HSE06 ΔSCF on r2SCAN geometries run on amorphous ternary oxide containing gallium and zinc in a mole ratio of 2 to 1, metal atom (of those within 4 Å) whose 1s level changes most at an O vacancy (charge +2) (remark: not checked against measurements; a learned potential made the glass; without the cell's charged background, about 0.2 eV higher per unit of positive charge; some sites include a lasting rearrangement of the glass) finished: mean Ga 2p core-level binding-energy shift over 22 Ga sites (relative to the Ga mean in the defect-free film) = 0.61 eV, minimum Ga 2p core-level shift (CLS) across 22 Ga sites, referenced to the mean Ga binding energy in the defect-free film = -0.18 eV, Ga 2p chemical shift with respect to the average Ga 2p binding energy in the defect-free film, highest of 22 sites where that atom is gallium = 1.23 eV, mean Zn 2p core-level binding-energy shift over 12 Zn sites (relative to the Zn mean in the defect-free film) = 0.51 eV, minimum Zn 2p core-level shift (CLS) across 12 Zn sites, referenced to the mean Zn binding energy in the defect-free film = -0.46 eV, Zn 2p chemical shift with respect to the average Zn 2p binding energy in the defect-free film, highest of 12 sites where that atom is zinc = 1.14 eV
HSE06 ΔSCF on r2SCAN geometries run on amorphous Ga-Zn oxide (Ga:Zn = 1:1), Ga atom (neighbours O at 1.93, 1.94, 1.99 and 2.11 Å; H at 1.55 Å; nearest metal Ga at 2.83 Å; 1.55 Å from the defect) at interstitial H (charge -1; as H on metal; nearest metals Ga at 1.5 Å, Zn at 2.1 Å, Ga at 2.7 Å, Zn at 2.9 Å and Ga at 3.1 Å) (remark: not checked against measurements; a learned potential made the glass; usually not the lowest form at this charge; without the cell's charged background, about 0.2 eV higher per unit of positive charge) finished: gallium 2p core-level binding energy minus its mean value in the film without defects = -0.52 eV
HSE06 ΔSCF on r2SCAN geometries run on amorphous Ga2O3, Ga atom (neighbours O at 1.82, 1.88 and 1.89 Å; H at 1.54 Å; nearest metal Ga at 2.89 Å; 1.54 Å from the defect) at interstitial H (charge -1; as H on metal; nearest metals Ga at 1.5 Å, Ga at 2.5 Å, Ga at 2.8 Å, Ga at 3.0 Å and Ga at 3.2 Å) (remark: not checked against measurements; a learned potential made the glass; usually not the lowest form at this charge; includes a lasting rearrangement of the glass; without the cell's charged background, about 0.2 eV higher per unit of positive charge) finished: gallium 2p core-level binding energy minus its mean value in the film without defects = -0.46 eV
LAK ΔSCF on r2SCAN geometries run on amorphous multicomponent oxide with In, Ga and Zn cations in a mole ratio of 1:2:1, Ga atom (neighbours O at 1.81, 1.87, 1.87 and 1.93 Å; nearest metal Zn at 2.99 Å), quenched structure 7, no defects (remark: not checked against measurements; a learned potential made the glass) finished: gallium 2p core-level binding energy minus its mean value in the film without defects = 0.22 eV
HSE06 ΔSCF on r2SCAN geometries run on amorphous ternary oxide containing gallium and zinc in a mole ratio of 5 to 1, Ga atom (with a share of the trapped electrons; neighbours O at 1.84, 1.92 and 1.95 Å; nearest metal Ga at 2.47 Å; 1.65 Å from the defect) at an O vacancy with one H 2.8 Å away (charge -1; as H on metal; the missing O was bonded to 3 Ga; the metals nearest to the vacant site are Ga at 1.5 Å, Ga at 1.6 Å, Ga at 2.3 Å, Ga at 2.9 Å and Ga at 3.1 Å) (remark: not checked against measurements; a learned potential made the glass; metals trap two of the electrons; without the cell's charged background, about 0.2 eV higher per unit of positive charge) finished: gallium 2p core-level binding energy minus its mean value in the film without defects = -0.90 eV
LAK ΔSCF on r2SCAN geometries run on amorphous ternary oxide containing indium and gallium in a mole ratio of 1 to 1, Ga atom (neighbours O at 1.83, 1.85 and 1.86 Å; H at 1.64 Å; nearest metal In at 3.17 Å; 1.64 Å from the defect) at an O vacancy holding one H (charge -1; as H on metal; the missing O was bonded to 1 In and 2 Ga; nearest metals Ga at 1.7 Å, In at 2.0 Å, Ga at 3.0 Å, Ga at 3.5 Å and Ga at 3.5 Å) (remark: not checked against measurements; a learned potential made the glass; it may ionize in a larger cell; metals trap two of the electrons, and in HSE06 such forms are almost never as stable as charge +1; includes a lasting rearrangement of the glass; without the cell's charged background, about 0.2 eV higher per unit of positive charge) finished: gallium 2p core-level binding energy minus its mean value in the film without defects = 0.64 eV
r2SCAN ΔSCF run on amorphous ternary oxide containing indium and gallium in a mole ratio of 1 to 5, Ga atom (neighbours O at 1.81, 1.84 and 1.87 Å; H at 1.57 Å; nearest metal Ga at 2.94 Å; 1.57 Å from the defect) at interstitial H (charge -1; as H on metal; nearest metals Ga at 1.6 Å, Ga at 2.3 Å, Ga at 2.4 Å, Ga at 2.9 Å and In at 3.2 Å) (remark: not checked against measurements; a learned potential made the glass; usually not the lowest form at this charge; without the cell's charged background, about 0.2 eV higher per unit of positive charge) finished: gallium 2p core-level binding energy minus its mean value in the film without defects = -0.36 eV
r2SCAN ΔSCF run on GaP (gallium monophosphide), pair made of the H interstitial and a N dopant on a P site (Hᵢ–N_P), charge +1, atom: Ga with 1 N at 2.06 Å and 3 P at 2.35 to 2.40 Å, 2.1 Å from the defect (remark: such values missed their lab check, which had only other elements; one k-point can split like atoms by about 0.3 eV) finished: Ga 2p core-electron binding energy shift (ΔCEBE) relative to the pristine lattice = 0.54 eV, initial-state contribution to the Ga 2p core-level shift relative to the perfect crystal = 0.38 eV, final-state term of the Ga 2p CLS (referenced to the defect-free bulk) = 0.16 eV
HSE06 ΔSCF on r2SCAN geometries run on amorphous ternary oxide containing gallium and zinc in a mole ratio of 1 to 2, Ga atom (neighbours O at 1.86, 1.88 and 1.89 Å; H at 1.62 Å; nearest metal Zn at 2.93 Å; 1.62 Å from the defect) at an O vacancy holding two H (charge 0; as two H on metals; the missing O was bonded to 1 Ga and 3 Zn; nearest metals Ga at 1.8 Å, Zn at 2.1 Å, Zn at 2.2 Å, Zn at 3.1 Å and Zn at 3.2 Å) (remark: not checked against measurements; a learned potential made the glass; includes a lasting rearrangement of the glass) finished: gallium 2p core-level binding energy minus its mean value in the film without defects = 0.58 eV
r2SCAN ΔSCF run on amorphous ternary oxide containing indium and gallium in a mole ratio of 1 to 2, nearest metal to an H on metal at an O vacancy holding two H (charge 0) (remark: not checked against measurements; a learned potential made the glass; some sites include a lasting rearrangement of the glass) finished: mean Ga 2p core-level binding-energy shift over 15 Ga sites (relative to the Ga mean in the defect-free film) = -0.22 eV, minimum Ga 2p core-level shift (CLS) across 15 Ga sites, referenced to the mean Ga binding energy in the defect-free film = -0.75 eV, Ga 2p chemical shift with respect to the average Ga 2p binding energy in the defect-free film, highest of 15 sites where that atom is gallium = 0.06 eV, 1σ width of the Ga 2p core-level shift (CLS) distribution for the 15 sites where that species is Ga = 0.21 eV, site-averaged gallium 2p core-electron binding energy shift (ΔCEBE) for the 6 sites bonded to 3 oxygen and 1 hydrogen atoms, relative to the gallium mean in the defect-free film = -0.15 eV, site-averaged gallium 2p core-electron binding energy shift (ΔCEBE) for the 9 sites bonded to 4 oxygen and 1 hydrogen atoms, relative to the gallium mean in the defect-free film = -0.27 eV